Q: What does RPBE//rev-vdW-DF2 give for the reaction Mo(N(CH3)2)4* → Mo(N(CH3)2)3* + N(CH3)2* on Mo(110) precovered with 3.4 N(CH3)2 per nm² (1.75 nm² cell)?
A: The E_a,app (from the gas-phase reactant) is 4.43 eV and the TS energy shift, covered minus clean surface, gas-referenced is 4.95 eV.

Q: What does RPBE//rev-vdW-DF2 give for the reaction Ru(EtCp)(dmpd)* → Ru(cyclo[C(CHCH3)CHCHCHCH])(dmpd)* + H* on Ru(0001) precovered with 5.0 H per nm² (1.59 nm² cell, dmpd: 2,4-dimethylpentadienyl) (remark: the search may have missed a lower arrangement of the layer; any barrier to entering the layer is left out)?
A: The E_a,app (from the gas-phase reactant) is 1.29 eV.

Task: estimate the RPBE//rev-vdW-DF2 result for the reaction HCOOH* → CHOH* + O* on Rh(211) precovered with 1.7 hfac per nm² (1.78 nm² cell, hfac: hexafluoroacetylacetonate) (remark: the search may have missed a lower arrangement of the layer; any barrier to entering the layer is left out).
Answer: E_a,app (from the gas-phase reactant) 0.99 eV

Q: What does RPBE//rev-vdW-DF2 give for the reaction SiH3Cl* → SiH3* + Cl* on Si-terminated tetragonal MoSi2(112)?
A: The E_a,app (from the gas-phase reactant) is 0.66 eV.

Q: What does optB88-vdW//rev-vdW-DF2 give for the reaction Ir(EtCp)(cod)* → Ir(cyclo[CCH2CH2CHCHCH2CH2CH])(EtCp)* + H* on Ir(111) precovered with 5.0 O per nm² (1.61 nm² cell, cod: 1,5-cyclooctadiene) (remark: the same calculation in rev-vdW-DF2 missed its lab check on clean surfaces' barriers; the barrier may be too high, as the path starts above the reactants' lowest state; any barrier to entering the layer is left out)?
A: The E_a,app (from the gas-phase reactant) is -0.66 eV.